{"compound": "tetragonal lanthanum thorium aluminum carbide (La2ThAlC)", "space_group": "No. 123", "method": "DFT (PBEsol)", "density [g/cm³]": 6.94, "energy above competing phases [meV/atom]": 109, "states at Fermi level [per eV per atom]": 0.69}
{"compound": "monoclinic ScCu12Bi10GdSr12S36", "space_group": "No. 6", "method": "DFT (r2SCAN)", "density [g/cm³]": 5.38, "energy above competing phases [meV/atom]": 14, "cohesive energy [eV/atom]": 4.05}
{"compound": "layered perovskite Sr2RuO4", "space_group": "I4/mmm", "method": "DFT (r2SCAN)", "density [g/cm³]": 5.88, "energy above competing phases [meV/atom]": -11, "cohesive energy [eV/atom]": 5.39, "states at Fermi level [per eV per atom]": 0.22, "experiment": "density 5.911 g/cm³ (K2NiF4 type)"}
{"compound": "RbKBi(BO3)(CO3)", "space_group": "R-3m", "method": "r2SCAN+rVV10", "density [g/cm³]": 4.65, "energy above competing phases [meV/atom]": 36, "cohesive energy [eV/atom]": 5.15}
{"compound": "triclinic MgLi7Si8O7N9", "space_group": "No. 1", "method": "r2SCAN+rVV10", "density [g/cm³]": 2.82, "energy above competing phases [meV/atom]": 42, "cohesive energy [eV/atom]": 5.56}
{"compound": "monoclinic thallium copper palladium sulfide (TlCu6Pd25S14)", "space_group": "No. 8", "method": "DFT (r2SCAN)", "density [g/cm³]": 8.54, "energy above competing phases [meV/atom]": 37, "cohesive energy [eV/atom]": 3.98, "states at Fermi level [per eV per atom]": 0.32}
{"compound": "D019 SnNi3", "method": "DFT (r2SCAN)", "density [g/cm³]": 9.77, "cohesive energy [eV/atom]": 4.43, "states at Fermi level [per eV per atom]": 0.511}
{"compound": "triclinic YB3O6", "space_group": "No. 2", "method": "r2SCAN+rVV10", "density [g/cm³]": 3.61, "cohesive energy [eV/atom]": 6.98}
{"compound": "Na7Be8MnSiO4(AsO4)7", "space_group": "P1", "method": "DFT (r2SCAN)", "density [g/cm³]": 3.39, "energy above competing phases [meV/atom]": 18, "cohesive energy [eV/atom]": 4.95}
{"compound": "orthorhombic intermetallic CaIrSn2", "space_group": "No. 71", "method": "rev-vdW-DF2", "density [g/cm³]": 8.21, "energy above competing phases [meV/atom]": 70, "states at Fermi level [per eV per atom]": 0.56}
{"compound": "CaSc7In8HTe16", "space_group": "Cm", "system": "no spin", "method": "r2SCAN+rVV10", "density [g/cm³]": 5.55, "cohesive energy [eV/atom]": 3.82, "states at Fermi level [per eV per atom]": 0.04}
{"compound": "triclinic Rh2Ge3Te3", "space_group": "No. 1", "method": "r2SCAN+rVV10", "density [g/cm³]": 7.44, "energy above competing phases [meV/atom]": 47, "cohesive energy [eV/atom]": 4.30}
{"compound": "Co2Pt9", "space_group": "C2/m", "method": "DFT (r2SCAN)", "density [g/cm³]": 19.20, "energy above competing phases [meV/atom]": 13, "cohesive energy [eV/atom]": 5.60, "states at Fermi level [per eV per atom]": 0.96}
{"compound": "monoclinic Be2BPN4", "space_group": "No. 7", "method": "DFT (r2SCAN)", "density [g/cm³]": 3.32, "energy above competing phases [meV/atom]": 33, "cohesive energy [eV/atom]": 5.73}
{"compound": "rhombohedral intermetallic Fe15Co12Cu2Ga3", "space_group": "No. 166", "method": "DFT (r2SCAN)", "density [g/cm³]": 8.30, "energy above competing phases [meV/atom]": 84, "cohesive energy [eV/atom]": 4.59, "states at Fermi level [per eV per atom]": 0.54}
{"compound": "TaW2C2N", "space_group": "Amm2", "system": "no spin", "method": "DFT (r2SCAN)", "density [g/cm³]": 15.39, "cohesive energy [eV/atom]": 7.85, "states at Fermi level [per eV per atom]": 0.109}